{"compound": "amorphous Hf0.5Sc0.5O1.5N0.17 on GaN", "method": "r²SCAN with hybrid band edges", "remark": "a learned potential made the glass; this method failed a lab check: barrier for electrons", "electron tunneling barrier [eV]": 1.538}
{"compound": "film of Mo(110) on ZnF2(110) (rutile type)", "method": "r²SCAN+rVV10 with HSE06 band edges", "Ec − EF at the interface [eV]": 1.71}
{"compound": "C2/m NbTe2(20-1) on P-3m1 CaZn2As2(0001)", "method": "r²SCAN+rVV10 with HSE06 band edges", "remark": "this method failed a lab check: a barrier's change between two metals on one substrate", "Ec − EF at the interface [eV]": 1.30, "EF − Ev at the interface [eV]": -0.09}
{"compound": "Pd on top of InAs(110)", "method": "r²SCAN with HSE06 band edges", "remark": "this method failed a lab check: a barrier's change between two contacts on one III–V crystal; this method failed a lab check: a barrier's change between two nitrides or other such compounds on Si or Ge", "Ec − EF at the interface [eV]": -0.32, "EF − Ev at the interface [eV]": 0.57}
{"compound": "P4/mmm SrNb4O6(001) on F-43m CdTe(100)", "method": "r²SCAN+rVV10 with HSE06 band edges", "remark": "this method failed a lab check: a barrier's change between two metals on one substrate", "Ec − EF at the interface [eV]": 0.36, "EF − Ev at the interface [eV]": 0.93}
{"compound": "AuZn on top of Si(111)", "method": "r²SCAN with HSE06 band edges", "remark": "this method failed its lab check", "Ec − EF at the interface [eV]": 0.78, "EF − Ev at the interface [eV]": 0.33}
{"compound": "film of Co(0001) on Hf-terminated SrHfO3(101) (orthorhombic perovskite type)", "method": "r²SCAN+rVV10 with HSE06 band edges", "Ec − EF at the interface [eV]": 2.81}
{"compound": "Sc3CoC4 on top of SiGe(110)", "method": "r²SCAN with HSE06 band edges", "remark": "this method failed its lab check", "Ec − EF at the interface [eV]": 0.49, "EF − Ev at the interface [eV]": 0.55}
{"compound": "HfTe2/α-In2Se3 monolayer (tetrahedral In down) contact", "method": "r²SCAN+rVV10 with HSE06 band edges", "remark": "this method failed a lab check: a barrier's change between two contacts, against spectra", "Ec − EF at the interface [eV]": 0.915, "EF − Ev at the interface [eV]": 0.623}
{"compound": "Mo2B(001)/GaP(100) stack", "method": "r²SCAN+rVV10 with HSE06 band edges", "remark": "this method failed a lab check: a barrier's change between two metals on one substrate", "Ec − EF at the interface [eV]": 1.58, "EF − Ev at the interface [eV]": 0.63}
{"compound": "NiSi(001)/Sr2ZnN2(001) stack", "method": "r²SCAN+rVV10 with HSE06 band edges", "remark": "this method failed a lab check: a barrier's change between two metals on one substrate", "Ec − EF at the interface [eV]": 0.64, "EF − Ev at the interface [eV]": 0.98}
{"compound": "C49-TiSi2 on top of Si(111), with segregated O", "method": "r²SCAN with HSE06 band edges", "remark": "this method failed its lab check", "Ec − EF at the interface [eV]": 0.38, "EF − Ev at the interface [eV]": 0.73}
{"compound": "PdAs2 on top of CdS(10-10)", "method": "r²SCAN with HSE06 band edges", "remark": "this method failed its lab check", "Ec − EF at the interface [eV]": 0.27, "EF − Ev at the interface [eV]": 1.89}
{"compound": "amorphous Nd0.7Al0.3O1.5 on GaN", "method": "r²SCAN with hybrid band edges", "remark": "a learned potential made the glass; this method failed a lab check: barrier for electrons; 4f levels left out", "electron tunneling barrier [eV]": 1.661}
{"compound": "PdGe on AlN(10-10)", "method": "r²SCAN with HSE06 band edges", "remark": "this method failed its lab check", "Ec − EF at the interface [eV]": 3.05, "EF − Ev at the interface [eV]": 2.56}
{"compound": "LuSi on top of Si(100), with segregated Ge", "method": "r²SCAN with HSE06 band edges", "remark": "this method failed its lab check", "Ec − EF at the interface [eV]": 0.29, "EF − Ev at the interface [eV]": 0.83}